First-principles data

## monoclinic InGa$_3$Al$_2$P$_6$ [Pm], under uniaxial strain of +1.5% in the [010] direction, other dimensions fixed
DFT-PBE results
remark: doubtful
mean electron mass: 0.20 electron masses